Relaxed structures from a DFT study of Zn(C2H5)2 adsorbed on Ru(0001) precovered with 4.9 C2H5 per nm²

They can include metastable forms and reference structures, such as a clean host or a free molecule. Learned potentials proposed many of the starting structures, and made any amorphous part.

A slab (C14H35Ru64Zn), relaxed in rev-vdW-DF2 with the first 32 atoms held:
114
Lattice="10.8425 0 0 -5.4212 9.3898 0 0 0 27.5" pbc="T T F"
Ru 0 1.565 6
Ru 2.711 1.565 6
Ru 5.421 1.565 6
Ru 8.132 1.565 6
Ru -1.355 3.912 6
Ru 1.355 3.912 6
Ru 4.066 3.912 6
Ru 6.777 3.912 6
Ru -2.711 6.26 6
Ru 0 6.26 6
Ru 2.711 6.26 6
Ru 5.421 6.26 6
Ru -4.066 8.607 6
Ru -1.355 8.607 6
Ru 1.355 8.607 6
Ru 4.066 8.607 6
Ru 1.355 0.783 8.138
Ru 4.066 0.783 8.138
Ru 6.777 0.783 8.138
Ru 9.487 0.783 8.138
Ru 0 3.13 8.138
Ru 2.711 3.13 8.138
Ru 5.421 3.13 8.138
Ru 8.132 3.13 8.138
Ru -1.355 5.477 8.138
Ru 1.355 5.477 8.138
Ru 4.066 5.477 8.138
Ru 6.777 5.477 8.138
Ru -2.711 7.825 8.138
Ru 0 7.825 8.138
Ru 2.711 7.825 8.138
Ru 5.421 7.825 8.138
Ru 8.127 1.581 10.248
Ru 6.788 3.912 10.24
Ru 1.357 8.596 10.247
Ru 0.018 1.568 10.275
Ru 2.693 1.554 10.254
Ru 5.436 1.564 10.271
Ru -1.358 3.906 10.284
Ru 1.345 3.909 10.272
Ru 4.076 3.912 10.267
Ru -2.715 6.239 10.259
Ru 5.438 6.239 10.256
Ru 0.013 6.267 10.295
Ru 2.699 6.258 10.29
Ru -4.071 8.62 10.276
Ru -1.337 8.597 10.265
Ru 4.076 8.604 10.252
Ru 4.069 0.801 12.303
Ru 6.787 0.767 12.339
Ru 9.465 0.799 12.316
Ru -0.003 3.127 12.321
Ru 2.709 3.118 12.307
Ru -1.369 5.445 12.333
Ru 4.07 5.486 12.341
Ru -2.697 7.817 12.292
Ru 2.684 7.832 12.299
Ru 5.415 7.783 12.306
Ru 1.331 0.763 12.403
Ru 5.349 3.08 12.365
Ru 8.108 3.077 12.382
Ru 1.346 5.473 12.402
Ru 6.723 5.473 12.375
Ru -0.059 7.783 12.412
C 4.156 2.395 14.048
H 3.919 1.257 14.142
C 8.175 1.706 14.07
H 3.083 2.843 14.148
C 5.632 6.177 14.105
C -1.29 7.285 14.116
H -2.432 7.538 14.114
H 9.052 0.947 14.188
H 5.255 7.265 14.178
H 7.272 1.008 14.256
H 4.638 5.61 14.266
H -1.335 6.165 14.325
H 1.038 4.141 14.464
C 1.225 0.423 14.555
Zn 2.05 6.766 14.556
H -4.969 9.04 14.697
H -3.242 9.346 14.849
H 0.065 2.179 15.15
C 1.379 4.916 15.173
C 8.281 2.556 15.349
H -1.695 3.227 15.301
H -0.857 9.053 15.318
C 4.742 2.683 15.439
C 6.412 6.014 15.425
C -0.851 7.96 15.427
C 0.917 1.578 15.497
H 7.39 3.18 15.466
H 2.371 4.567 15.52
H 6.965 5.068 15.465
H -3.7 6.829 15.524
H 3.839 8.398 15.481
H 5.646 2.081 15.6
H 1.764 2.267 15.613
H 5.006 3.743 15.553
H 0.169 7.672 15.714
C 2.891 8.023 15.9
H -0.628 5.231 15.999
H 2.228 8.899 15.997
H 8.381 1.92 16.248
H 4.023 2.424 16.237
C 0.393 4.999 16.337
H 5.742 6.07 16.301
H -1.519 7.69 16.266
H 0.662 1.2 16.507
H 0.338 4.031 16.868
H 0.67 5.76 17.081
H 3.664 6.41 17.185
C 3.127 7.37 17.264
H 2.181 7.158 17.786
H 3.724 8.017 17.933

A slab (C14H35Ru64Zn), relaxed in rev-vdW-DF2 with the first 32 atoms held:
114
Lattice="10.8425 0 0 -5.4212 9.3898 0 0 0 27.5" pbc="T T F"
Ru 0 1.565 6
Ru 2.711 1.565 6
Ru 5.421 1.565 6
Ru 8.132 1.565 6
Ru -1.355 3.912 6
Ru 1.355 3.912 6
Ru 4.066 3.912 6
Ru 6.777 3.912 6
Ru -2.711 6.26 6
Ru 0 6.26 6
Ru 2.711 6.26 6
Ru 5.421 6.26 6
Ru -4.066 8.607 6
Ru -1.355 8.607 6
Ru 1.355 8.607 6
Ru 4.066 8.607 6
Ru 1.355 0.783 8.138
Ru 4.066 0.783 8.138
Ru 6.777 0.783 8.138
Ru 9.487 0.783 8.138
Ru 0 3.13 8.138
Ru 2.711 3.13 8.138
Ru 5.421 3.13 8.138
Ru 8.132 3.13 8.138
Ru -1.355 5.477 8.138
Ru 1.355 5.477 8.138
Ru 4.066 5.477 8.138
Ru 6.777 5.477 8.138
Ru -2.711 7.825 8.138
Ru 0 7.825 8.138
Ru 2.711 7.825 8.138
Ru 5.421 7.825 8.138
Ru 6.781 3.916 10.224
Ru 1.364 8.599 10.241
Ru 0.025 1.555 10.264
Ru 2.691 1.555 10.262
Ru 5.444 1.561 10.266
Ru 8.119 1.569 10.272
Ru -1.364 3.908 10.282
Ru 1.354 3.906 10.279
Ru 4.078 3.907 10.271
Ru -2.715 6.233 10.259
Ru 5.442 6.24 10.255
Ru 0.019 6.261 10.289
Ru 2.7 6.255 10.289
Ru -4.07 8.623 10.283
Ru -1.335 8.596 10.26
Ru 4.076 8.6 10.263
Ru 6.771 0.731 12.319
Ru 4.085 0.802 12.307
Ru 9.454 0.789 12.316
Ru -0.03 3.125 12.331
Ru 2.726 3.129 12.322
Ru -1.349 5.48 12.336
Ru 4.075 5.477 12.347
Ru -2.694 7.813 12.287
Ru 2.672 7.841 12.319
Ru 5.421 7.782 12.313
Ru 1.346 0.758 12.425
Ru 5.381 3.065 12.361
Ru 8.157 3.085 12.366
Ru 1.361 5.474 12.366
Ru 6.725 5.468 12.373
Ru -0.047 7.787 12.41
H 3.913 1.241 14.143
C 4.222 2.363 14.053
C 9.337 2.434 14.056
C 5.619 6.17 14.094
C -1.265 7.214 14.108
H -2.406 7.443 14.112
H 9.488 1.301 14.219
H -0.417 2.832 14.173
H 3.193 2.879 14.191
H 4.606 5.623 14.245
H 5.274 7.273 14.167
H -1.287 6.083 14.31
C 1.306 0.372 14.591
Zn 2.084 6.72 14.574
H -5.006 9.126 14.735
H -3.251 9.1 14.749
H 1.358 4.149 14.82
H 3.789 8.637 15.173
H -0.852 8.964 15.339
H 7.654 2.51 15.438
C 4.92 2.586 15.402
C 8.674 2.903 15.361
H -2.219 3.999 15.388
C 6.345 5.988 15.44
C -0.829 7.869 15.431
H 2.125 9.174 15.409
H 5.799 1.931 15.472
H 5.252 3.624 15.519
C 1.64 4.96 15.504
H 6.778 4.986 15.535
H -3.679 6.717 15.526
C 2.818 8.335 15.591
C 1.315 1.412 15.71
H 0.416 2.04 15.728
H 2.173 2.092 15.672
H 0.195 7.589 15.711
H 2.662 4.718 15.86
H 4.251 2.345 16.248
H 9.239 2.562 16.247
H -0.369 5.234 16.326
H 5.663 6.159 16.292
H -1.491 7.577 16.267
H 1.356 0.896 16.688
C 0.659 5.039 16.669
C 2.949 8.025 17.084
H 0.629 4.086 17.23
H 3.564 7.13 17.272
H 0.917 5.83 17.389
H 1.971 7.846 17.557
H 3.423 8.861 17.632

A slab (C14H35Ru64Zn), relaxed in rev-vdW-DF2 with the first 32 atoms held:
114
Lattice="10.8425 0 0 -5.4212 9.3898 0 0 0 27.5" pbc="T T F"
Ru 0 1.565 6
Ru 2.711 1.565 6
Ru 5.421 1.565 6
Ru 8.132 1.565 6
Ru -1.355 3.912 6
Ru 1.355 3.912 6
Ru 4.066 3.912 6
Ru 6.777 3.912 6
Ru -2.711 6.26 6
Ru 0 6.26 6
Ru 2.711 6.26 6
Ru 5.421 6.26 6
Ru -4.066 8.607 6
Ru -1.355 8.607 6
Ru 1.355 8.607 6
Ru 4.066 8.607 6
Ru 1.355 0.783 8.138
Ru 4.066 0.783 8.138
Ru 6.777 0.783 8.138
Ru 9.487 0.783 8.138
Ru 0 3.13 8.138
Ru 2.711 3.13 8.138
Ru 5.421 3.13 8.138
Ru 8.132 3.13 8.138
Ru -1.355 5.477 8.138
Ru 1.355 5.477 8.138
Ru 4.066 5.477 8.138
Ru 6.777 5.477 8.138
Ru -2.711 7.825 8.138
Ru 0 7.825 8.138
Ru 2.711 7.825 8.138
Ru 5.421 7.825 8.138
Ru 0.003 1.555 10.274
Ru 2.704 1.565 10.257
Ru 5.414 1.574 10.252
Ru 8.13 1.577 10.282
Ru -1.364 3.914 10.262
Ru 1.377 3.923 10.276
Ru 4.081 3.892 10.252
Ru 6.787 3.899 10.257
Ru 0.025 6.243 10.282
Ru -2.694 6.253 10.256
Ru 2.715 6.275 10.254
Ru 5.424 6.266 10.277
Ru -4.067 8.609 10.273
Ru -1.358 8.612 10.264
Ru 1.373 8.588 10.253
Ru 4.088 8.601 10.251
Ru 1.373 0.779 12.325
Ru 6.729 0.772 12.305
Ru 9.446 0.766 12.322
Ru 2.75 3.102 12.324
Ru 0.033 3.156 12.3
Ru -1.439 5.488 12.34
Ru 4.056 5.46 12.324
Ru 6.827 5.484 12.321
Ru -2.721 7.841 12.307
Ru -0.005 7.823 12.33
Ru 2.719 7.821 12.297
Ru 4.107 0.742 12.352
Ru 8.166 3.028 12.407
Ru 5.418 3.18 12.379
Ru 5.423 7.856 12.39
Ru 1.339 5.415 12.453
C 5.154 0.115 14.105
H -0.161 3.791 14.145
C 4.466 4.008 14.132
H 3.98 5.085 14.133
H 6.238 0.468 14.223
H 9.055 0.886 14.177
H 7.192 5.345 14.211
C -2.512 5.547 14.228
H -0.126 8.36 14.228
C 8.837 2.025 14.278
H 3.556 3.358 14.287
C 0.661 4.543 14.371
Zn 1.921 6.951 14.532
H -2.602 7.735 14.527
H 1.401 0.359 14.558
H -1.029 2.424 14.586
C 5.422 8.009 14.553
H -2.175 4.658 14.784
H 0.028 5.327 14.821
H 5.904 7.082 14.894
H 4.364 7.935 14.851
C -2.325 6.8 15.072
H 1.874 2.907 15.201
C -4.78 9.234 15.206
C 4.447 0.535 15.404
H 4.293 1.619 15.431
H 6.974 1.641 15.409
H -1.275 6.916 15.381
H 3.458 0.069 15.481
H -0.097 0.613 15.468
C 7.978 2.054 15.547
C 1.469 3.887 15.498
C 5.163 4.069 15.5
H 5.931 4.854 15.523
H 5.647 3.123 15.752
H 2.303 4.514 15.843
H 7.865 3.089 15.903
H -2.95 6.797 15.986
H -4.232 8.976 16.132
H 5.031 0.246 16.297
H 4.441 4.303 16.302
H 8.465 1.482 16.359
H 0.815 3.714 16.373
C 1.811 7.413 16.465
H 1.733 8.514 16.483
H 0.843 7.028 16.835
H 3.931 7.309 17.024
C 2.95 6.959 17.381
H 3.007 5.862 17.456
H 2.823 7.34 18.41

A slab (C14H35Ru64Zn), relaxed in rev-vdW-DF2 with the first 32 atoms held:
114
Lattice="10.8425 0 0 -5.4212 9.3898 0 0 0 27.5" pbc="T T F"
Ru 0 1.565 6
Ru 2.711 1.565 6
Ru 5.421 1.565 6
Ru 8.132 1.565 6
Ru -1.355 3.912 6
Ru 1.355 3.912 6
Ru 4.066 3.912 6
Ru 6.777 3.912 6
Ru -2.711 6.26 6
Ru 0 6.26 6
Ru 2.711 6.26 6
Ru 5.421 6.26 6
Ru -4.066 8.607 6
Ru -1.355 8.607 6
Ru 1.355 8.607 6
Ru 4.066 8.607 6
Ru 1.355 0.783 8.138
Ru 4.066 0.783 8.138
Ru 6.777 0.783 8.138
Ru 9.487 0.783 8.138
Ru 0 3.13 8.138
Ru 2.711 3.13 8.138
Ru 5.421 3.13 8.138
Ru 8.132 3.13 8.138
Ru -1.355 5.477 8.138
Ru 1.355 5.477 8.138
Ru 4.066 5.477 8.138
Ru 6.777 5.477 8.138
Ru -2.711 7.825 8.138
Ru 0 7.825 8.138
Ru 2.711 7.825 8.138
Ru 5.421 7.825 8.138
Ru 6.79 3.91 10.238
Ru 2.706 6.245 10.25
Ru 0.013 6.272 10.245
Ru 1.365 8.589 10.244
Ru 0.021 1.564 10.289
Ru 2.698 1.555 10.264
Ru 5.435 1.57 10.272
Ru 8.125 1.584 10.261
Ru -1.359 3.901 10.276
Ru 1.351 3.899 10.296
Ru 4.081 3.909 10.287
Ru -2.725 6.246 10.252
Ru 5.44 6.242 10.252
Ru -4.068 8.633 10.28
Ru -1.342 8.608 10.261
Ru 4.066 8.591 10.257
Ru 6.774 0.742 12.321
Ru 4.08 0.801 12.318
Ru 9.469 0.765 12.286
Ru -1.345 5.494 12.302
Ru 1.351 5.501 12.309
Ru -2.696 7.837 12.295
Ru 5.427 7.793 12.302
Ru 1.333 0.763 12.437
Ru -0.008 3.144 12.353
Ru 2.711 3.132 12.36
Ru 5.376 3.083 12.361
Ru 8.143 3.159 12.379
Ru 4.06 5.5 12.363
Ru 6.713 5.483 12.368
Ru -0.061 7.764 12.371
Ru 2.681 7.876 12.369
H 8.94 0.634 14.135
C 4.32 2.32 14.068
C 5.655 6.236 14.092
C -1.275 7.16 14.07
H 5.32 7.354 14.128
C 2.709 9.202 14.073
H 7.166 0.446 14.213
H 4.09 1.171 14.156
H 3.266 2.754 14.242
H 4.625 5.713 14.245
H -1.49 6.042 14.226
H -2.34 7.611 14.16
H -0.186 2.747 14.354
C 8.464 3.226 14.517
C 1.068 0.406 14.599
Zn 2.286 5.067 14.573
H -0.02 0.475 14.754
H -4.097 8.739 14.758
H 7.962 2.333 14.915
H 7.907 4.094 14.889
C -0.94 3.288 15.008
H -0.572 4.316 15.127
H 6.058 2.131 15.372
C 5.06 2.586 15.386
C -0.61 7.601 15.382
C 2.886 8.498 15.43
H -0.344 8.668 15.36
H 5.181 3.663 15.547
C 6.321 6.108 15.472
H -3.577 6.671 15.502
H 0.307 7.023 15.539
H 3.894 8.067 15.501
H 1.681 2.298 15.565
H 2.166 7.683 15.56
C 1.757 1.209 15.698
H 6.554 5.064 15.716
H 2.822 0.952 15.783
H -0.797 2.765 15.975
H 4.508 2.18 16.252
H 5.674 6.502 16.276
H -1.27 7.428 16.252
H 2.765 9.205 16.272
C 2.626 4.927 16.536
H 1.299 0.975 16.679
H 2.918 3.88 16.714
H 3.525 5.536 16.741
H 0.569 4.764 17.292
H 1.256 6.391 17.437
C 1.499 5.319 17.495
H 1.772 5.114 18.545

A slab (C14H35Ru64Zn), relaxed in rev-vdW-DF2 with the first 32 atoms held:
114
Lattice="10.8425 0 0 -5.4212 9.3898 0 0 0 27.5" pbc="T T F"
Ru 0 1.565 6
Ru 2.711 1.565 6
Ru 5.421 1.565 6
Ru 8.132 1.565 6
Ru -1.355 3.912 6
Ru 1.355 3.912 6
Ru 4.066 3.912 6
Ru 6.777 3.912 6
Ru -2.711 6.26 6
Ru 0 6.26 6
Ru 2.711 6.26 6
Ru 5.421 6.26 6
Ru -4.066 8.607 6
Ru -1.355 8.607 6
Ru 1.355 8.607 6
Ru 4.066 8.607 6
Ru 1.355 0.783 8.138
Ru 4.066 0.783 8.138
Ru 6.777 0.783 8.138
Ru 9.487 0.783 8.138
Ru 0 3.13 8.138
Ru 2.711 3.13 8.138
Ru 5.421 3.13 8.138
Ru 8.132 3.13 8.138
Ru -1.355 5.477 8.138
Ru 1.355 5.477 8.138
Ru 4.066 5.477 8.138
Ru 6.777 5.477 8.138
Ru -2.711 7.825 8.138
Ru 0 7.825 8.138
Ru 2.711 7.825 8.138
Ru 5.421 7.825 8.138
Ru 5.429 1.577 10.241
Ru 6.779 3.911 10.236
Ru 0.01 6.259 10.244
Ru 0.015 1.552 10.273
Ru 2.704 1.565 10.271
Ru 8.132 1.585 10.28
Ru -1.358 3.922 10.274
Ru 1.372 3.91 10.262
Ru 4.079 3.908 10.272
Ru -2.696 6.249 10.258
Ru 2.709 6.272 10.292
Ru 5.424 6.253 10.267
Ru -4.064 8.624 10.255
Ru -1.336 8.6 10.26
Ru 1.363 8.585 10.29
Ru 4.075 8.614 10.29
Ru 4.069 0.778 12.302
Ru 6.755 0.782 12.293
Ru 9.446 0.839 12.332
Ru 2.695 3.141 12.318
Ru 0.005 3.166 12.299
Ru -1.315 5.493 12.323
Ru 1.322 5.481 12.325
Ru 6.835 5.561 12.349
Ru -2.719 7.812 12.305
Ru 5.429 7.818 12.322
Ru 1.327 0.813 12.396
Ru 8.143 3.143 12.378
Ru 5.399 3.204 12.351
Ru 4.057 5.434 12.373
Ru 2.721 7.828 12.38
Ru -0.004 7.885 12.411
H 4.43 0.65 14.127
C -3.879 6.894 14.083
H -3.148 7.817 14.101
C -0.161 9.21 14.118
C 4.841 4.081 14.234
H 6.195 0.437 14.293
H 8.909 1.217 14.255
C 8.39 2.232 14.314
H 4.487 5.19 14.253
H 5.976 7.433 14.296
C 0.911 1.173 14.5
H 7.374 1.94 14.636
H 0.827 2.274 14.6
H 2.939 3.028 14.642
Zn 2.041 6.582 14.564
H 3.878 8.627 14.624
H -0.101 0.789 14.699
H 5.826 4.182 14.712
C 3.891 3.311 15.14
H -0.865 3.498 15.167
H -2.444 5.8 15.28
C 3.217 8.09 15.319
H 2.876 0.857 15.446
H 1.166 4.274 15.382
H -0.075 5.522 15.427
C -3.456 6.213 15.394
H -1.33 7.891 15.417
H 4.365 2.378 15.478
C 9.055 2.985 15.464
C -0.433 8.519 15.465
C 1.815 0.647 15.612
C 0.968 5.305 15.707
H 6.713 5.394 15.674
H 2.517 8.835 15.73
H -3.714 8.952 15.741
H 0.406 7.874 15.752
H 8.37 3.746 15.859
H 3.604 3.892 16.036
H 4.649 6.583 16.048
H -3.448 6.924 16.239
H 9.303 2.3 16.297
H -0.571 9.258 16.275
C 4.059 7.437 16.42
H 1.536 1.11 16.578
H 4.782 8.157 16.85
C 1.164 5.44 17.216
H 3.438 7.062 17.244
H 2.177 5.145 17.531
H 1.001 6.47 17.573
H 0.457 4.794 17.771

A slab (C14H35Ru64Zn), relaxed in rev-vdW-DF2 with the first 32 atoms held:
114
Lattice="10.8425 0 0 -5.4212 9.3898 0 0 0 27.5" pbc="T T F"
Ru 0 1.565 6
Ru 2.711 1.565 6
Ru 5.421 1.565 6
Ru 8.132 1.565 6
Ru -1.355 3.912 6
Ru 1.355 3.912 6
Ru 4.066 3.912 6
Ru 6.776 3.912 6
Ru -2.711 6.26 6
Ru 0 6.26 6
Ru 2.711 6.26 6
Ru 5.421 6.26 6
Ru -4.066 8.607 6
Ru -1.355 8.607 6
Ru 1.355 8.607 6
Ru 4.066 8.607 6
Ru 1.355 0.782 8.138
Ru 4.066 0.782 8.138
Ru 6.776 0.782 8.138
Ru 9.487 0.782 8.138
Ru 0 3.13 8.138
Ru 2.711 3.13 8.138
Ru 5.421 3.13 8.138
Ru 8.132 3.13 8.138
Ru -1.355 5.477 8.138
Ru 1.355 5.477 8.138
Ru 4.066 5.477 8.138
Ru 6.776 5.477 8.138
Ru -2.711 7.825 8.138
Ru 0 7.825 8.138
Ru 2.711 7.825 8.138
Ru 5.421 7.825 8.138
Ru 6.784 3.899 10.234
Ru 0.005 1.554 10.255
Ru 2.73 1.575 10.264
Ru 5.44 1.554 10.272
Ru 8.13 1.561 10.274
Ru -1.363 3.915 10.267
Ru 1.38 3.91 10.262
Ru 4.059 3.925 10.25
Ru 0.008 6.244 10.267
Ru -2.689 6.263 10.267
Ru 2.71 6.251 10.253
Ru 5.41 6.266 10.27
Ru -4.048 8.592 10.286
Ru -1.353 8.61 10.269
Ru 1.376 8.616 10.268
Ru 4.079 8.593 10.32
Ru 1.391 0.812 12.316
Ru 4.094 0.779 12.324
Ru 6.77 0.78 12.324
Ru 9.467 0.795 12.345
Ru 5.422 3.111 12.318
Ru -0.028 3.184 12.297
Ru 6.782 5.447 12.291
Ru -1.357 5.484 12.316
Ru 0.01 7.806 12.335
Ru 2.715 7.8 12.35
Ru 2.695 3.079 12.38
Ru 8.199 3.084 12.361
Ru 4.137 5.412 12.379
Ru 1.352 5.54 12.366
Ru -2.748 7.814 12.387
Ru 5.462 7.822 12.366
C 9.318 2.44 14.114
C 5.319 4.717 14.06
C 1.258 6.856 14.104
H 5.508 3.575 14.191
H 6.401 5.112 14.172
H 0.432 7.666 14.221
H 9.536 1.317 14.269
H 1.349 1.387 14.254
C 2.195 2.164 14.276
H -0.501 2.914 14.283
H 2.203 7.474 14.317
H 6.076 7.588 14.334
C -3.66 7.886 14.339
H 3.884 0.755 14.564
H -3.687 8.921 14.705
H 1.691 2.975 14.833
C 3.334 1.57 15.098
H -2.807 5.997 15.096
H 7.474 2.403 15.291
C 8.475 2.855 15.334
H 0.017 5.533 15.305
C 1.033 5.956 15.334
H 4.085 2.325 15.365
H 8.347 3.947 15.365
H 1.743 5.12 15.357
C 4.648 5.116 15.384
H 4.44 6.194 15.414
C -2.96 7.04 15.409
H 3.694 4.584 15.498
H -1.963 7.462 15.613
H 4.71 8.437 15.726
H 5.739 0.114 15.771
H 2.971 1.106 16.035
H 8.959 2.551 16.282
H 5.285 4.866 16.252
H 1.143 6.523 16.277
H -3.526 7.04 16.361
H 0.034 1.312 16.549
C 6.108 0.259 16.803
C 4.48 8.743 16.761
Zn 2.585 9.205 16.78
H 6.033 1.345 16.99
H 1.089 0.056 17.215
C 0.051 0.433 17.214
H 4.602 7.836 17.381
H -0.182 7.801 17.625
H -1.25 9.206 17.747
C -0.194 8.887 17.803
H -0.159 0.795 18.233
H 0.134 9.045 18.842

A slab (C14H35Ru64Zn), relaxed in rev-vdW-DF2 with the first 32 atoms held:
114
Lattice="10.8425 0 0 -5.4212 9.3898 0 0 0 32.5" pbc="T T F"
Ru 0 1.565 6
Ru 2.711 1.565 6
Ru 5.421 1.565 6
Ru 8.132 1.565 6
Ru -1.355 3.912 6
Ru 1.355 3.912 6
Ru 4.066 3.912 6
Ru 6.777 3.912 6
Ru -2.711 6.26 6
Ru 0 6.26 6
Ru 2.711 6.26 6
Ru 5.421 6.26 6
Ru -4.066 8.607 6
Ru -1.355 8.607 6
Ru 1.355 8.607 6
Ru 4.066 8.607 6
Ru 1.355 0.783 8.138
Ru 4.066 0.783 8.138
Ru 6.777 0.783 8.138
Ru 9.487 0.783 8.138
Ru 0 3.13 8.138
Ru 2.711 3.13 8.138
Ru 5.421 3.13 8.138
Ru 8.132 3.13 8.138
Ru -1.355 5.477 8.138
Ru 1.355 5.477 8.138
Ru 4.066 5.477 8.138
Ru 6.777 5.477 8.138
Ru -2.711 7.825 8.138
Ru 0 7.825 8.138
Ru 2.711 7.825 8.138
Ru 5.421 7.825 8.138
Ru 1.363 3.915 10.242
Ru 0.004 1.552 10.275
Ru 2.719 1.552 10.272
Ru 5.429 1.572 10.268
Ru 8.151 1.563 10.264
Ru -1.342 3.915 10.277
Ru 4.071 3.928 10.269
Ru 6.77 3.906 10.265
Ru 0.014 6.243 10.268
Ru 2.718 6.244 10.262
Ru -2.694 6.278 10.251
Ru 5.411 6.255 10.277
Ru -4.059 8.6 10.262
Ru -1.361 8.619 10.264
Ru 1.37 8.615 10.268
Ru 4.075 8.61 10.281
Ru 4.048 0.758 12.323
Ru 9.484 0.783 12.328
Ru 0.005 3.113 12.341
Ru 2.712 3.127 12.317
Ru 8.161 3.13 12.293
Ru -1.37 5.489 12.337
Ru 6.801 5.494 12.309
Ru 0.013 7.818 12.311
Ru 2.734 7.816 12.326
Ru 5.421 7.861 12.335
Ru 6.785 0.827 12.351
Ru 1.355 0.857 12.385
Ru 5.453 3.058 12.364
Ru 4.123 5.484 12.4
Ru 1.362 5.565 12.366
Ru -2.696 7.79 12.381
C 1.314 2.247 14.08
C -2.628 6.478 14.112
C 1.243 6.872 14.095
C 6.055 2.079 14.243
H 2.224 2.941 14.239
H 0.436 3.01 14.199
H -1.768 5.694 14.202
H 0.391 7.67 14.176
H 6.762 1.154 14.252
H 7.305 5.81 14.284
H 2.154 7.535 14.28
C 4.546 5.491 14.524
H 4.201 0.953 14.634
H 5.474 7.501 14.593
H 5.406 4.826 14.712
H 6.71 2.808 14.757
H 3.678 4.982 14.975
C 4.874 1.689 15.134
C 4.785 6.844 15.184
H 0.104 5.492 15.348
H 3.863 7.424 15.321
H 0.288 0.824 15.374
C 1.207 1.428 15.379
H 4.261 2.566 15.388
C 1.051 6.048 15.381
C -2.479 7.29 15.412
H -1.559 7.892 15.391
H 2.062 0.747 15.486
H 1.861 5.317 15.509
H -3.326 7.976 15.537
H 8.686 0.416 15.947
H 5.204 1.21 16.076
H 5.267 6.745 16.177
H 1.182 2.088 16.266
H -2.441 6.629 16.298
H 1.038 6.696 16.277
C 8.215 0.293 16.94
H 2.111 8.82 16.862
H 7.586 1.185 17.106
H 4.475 8.622 17.837
C 9.257 0.107 18.058
H 9.941 0.975 18.081
Zn 3.122 9.269 19.861
C 2.42 9.055 21.664
H 1.364 9.376 21.66
H 2.402 7.976 21.896
H 8.636 1.51 22.561
H 9.667 0.094 22.81
C 8.619 0.426 22.75
H 8.178 0.28 23.751

A slab (C14H35Ru64Zn), relaxed in rev-vdW-DF2 with the first 32 atoms held:
114
Lattice="10.8425 0 0 -5.4212 9.3898 0 0 0 32.5" pbc="T T F"
Ru 0 1.565 6
Ru 2.711 1.565 6
Ru 5.421 1.565 6
Ru 8.132 1.565 6
Ru -1.355 3.912 6
Ru 1.355 3.912 6
Ru 4.066 3.912 6
Ru 6.777 3.912 6
Ru -2.711 6.26 6
Ru 0 6.26 6
Ru 2.711 6.26 6
Ru 5.421 6.26 6
Ru -4.066 8.607 6
Ru -1.355 8.607 6
Ru 1.355 8.607 6
Ru 4.066 8.607 6
Ru 1.355 0.783 8.138
Ru 4.066 0.783 8.138
Ru 6.777 0.783 8.138
Ru 9.487 0.783 8.138
Ru 0 3.13 8.138
Ru 2.711 3.13 8.138
Ru 5.421 3.13 8.138
Ru 8.132 3.13 8.138
Ru -1.355 5.477 8.138
Ru 1.355 5.477 8.138
Ru 4.066 5.477 8.138
Ru 6.777 5.477 8.138
Ru -2.711 7.825 8.138
Ru 0 7.825 8.138
Ru 2.711 7.825 8.138
Ru 5.421 7.825 8.138
Ru 1.38 3.909 10.25
Ru 6.792 3.899 10.249
Ru -0.012 1.559 10.258
Ru 2.736 1.567 10.262
Ru 5.422 1.562 10.28
Ru 8.136 1.574 10.269
Ru -1.359 3.913 10.279
Ru 4.06 3.925 10.253
Ru 0.005 6.244 10.268
Ru -2.69 6.263 10.27
Ru 2.706 6.252 10.252
Ru 5.412 6.267 10.269
Ru -4.047 8.583 10.277
Ru -1.36 8.611 10.258
Ru 1.369 8.613 10.272
Ru 4.078 8.596 10.311
Ru 1.368 0.806 12.299
Ru 4.078 0.777 12.318
Ru 6.749 0.786 12.328
Ru 5.378 3.11 12.327
Ru 0.021 3.197 12.305
Ru -1.361 5.458 12.325
Ru 6.774 5.45 12.302
Ru -0.011 7.803 12.33
Ru 2.723 7.791 12.342
Ru 5.442 7.836 12.348
Ru 9.455 0.798 12.354
Ru 2.659 3.075 12.373
Ru 8.163 3.071 12.396
Ru 4.137 5.446 12.377
Ru 1.344 5.551 12.371
Ru -2.736 7.823 12.391
C 1.582 2.325 14.115
C 5.312 4.836 14.088
C 1.24 6.861 14.107
H 1.132 1.254 14.15
H 6.446 5.089 14.156
H 0.417 7.678 14.209
H 9.41 1.174 14.253
C 8.631 2.04 14.262
H 0.659 2.942 14.35
H 5.341 3.7 14.267
H 2.184 7.469 14.327
C -3.399 7.871 14.442
H 6.787 0.815 14.548
H 6.335 7.685 14.495
H 9.198 2.798 14.832
H -3.28 8.907 14.793
C 7.456 1.525 15.097
H -2.619 5.898 15.059
H 3.314 1.64 15.243
H -0.007 5.501 15.265
C 0.986 5.968 15.336
C 2.483 2.354 15.362
H 6.812 2.354 15.426
H 1.723 5.159 15.403
C 4.758 5.439 15.391
H 4.806 6.537 15.356
C -2.673 6.94 15.417
H 2.927 3.344 15.518
H 3.707 5.168 15.539
H -1.638 7.284 15.563
H 7.798 0.972 15.993
H 1.919 2.085 16.274
H 5.332 5.096 16.271
H 1.028 6.55 16.275
H -3.163 6.93 16.411
H -2.02 4.193 17.073
C -2.138 3.896 18.131
H 8.747 2.796 18.163
H 7.685 4.187 18.431
H -0.062 4.249 18.681
H -1.107 5.641 18.927
C -1.069 4.542 19.027
Zn -1.191 4.119 20.931
C -1.31 3.707 22.831
H 8.554 3.231 23.016
H -0.555 2.935 23.058
H -0.141 5.39 23.626
H -1.884 5.693 23.586
C -1.125 4.915 23.763
H -1.198 4.63 24.826
